DFT results

Task: estimate the r2SCAN result for CdZnTe2 in Pmc21.
Answer: formation energy from the elements -0.55 eV atom⁻¹

Task: estimate the r2SCAN result for BeHgZnS3 in Imm2 (+0.75% (100) biaxial strain).
Answer: unit cell dimension a 3.717 angstrom, cell parameter along the b axis 3.776 angstrom, unit-cell edge length c 16.89 angstrom, D_calc 5.201 g/cm^3, average nearest-neighbour interatomic distance 2.285 angstrom and min. Hg–1NN distance 2.548 angstrom

Q: What does r2SCAN give for RbNa2BN2 in I4/mmm?
A: The average electron effective mass is 0.40 m_e.

Q: What does LDA give for V3MoSi2 in Fmm2 (remark: doubtful: it includes the strain energy of another functional's geometry)?
A: The formation energy from the elements is -0.42 eV atom⁻¹.

Q: What does PBEsol give for InAl3N4 in P3m1 (+2.4% biaxial strain in (0001), no Poisson relaxation)?
A: The E(ε) − E(0) is 16.92 meV/atom and the mean biaxial stress (tension positive) is 9.296 GPa.

Q: What does r2SCAN+D3(BJ) give for Sb3GaSe4Te2 in Cm?
A: The calculated E_g is 0.43 eV.

Task: estimate the PBEsol result for Ru5Ge in P-3m1.
Answer: volume 13.7 Å3/atom

Task: estimate the PBEsol result for RuPt in P4/mmm.
Answer: v_L (polycrystal) 5.594 km/s, polycrystalline transverse sound velocity 3.113 km/s and θ_D^el 427.0 K

Q: What does r2SCAN+rVV10 give for Be2Zn2Se3Te in R3m?
A: The volume is 21.1 Å3/atom.

Task: estimate the OFR2 result for HfNb2N in P4/nmm.
Answer: DOS near E_F (about ±0.2 eV) 0.809 states/eV per atom

Q: What does r2SCAN give for WTi5N3 in P3m1?
A: The DOS near E_F (about ±0.2 eV) is 0.682 states/eV per atom.

Task: estimate the MACE-MPA-0 (machine-learned potential) result for Mg3Nb2O8 in C2/m (-1.5% uniaxial strain parallel to [001]) (remark: without LO-TO splitting).
Answer: highest Γ-point phonon frequency 798 1/cm

Q: What does PBEsol give for AgScGa in P63/mmc?
A: The volume is 17.8 Å3/atom.

Q: What does MS-B86bl give for BaMgZnGa2 in I-4m2 (+2% uniaxial strain along [110])?
A: The DOS near E_F (about ±0.2 eV) is 0.437 states/eV per atom.

Q: What does PET-MAD-S 1.6 (machine-learned potential) give for LiScAuTl in F-43m?
A: The minimum optical phonon frequency ω_min at the Γ point (imaginary modes negative) is 103.3 1/cm.

Task: estimate the r2SCAN result for ZrMn2 in I4/mmm (remark: without LO-TO splitting).
Answer: highest Γ-point phonon frequency 321 1/cm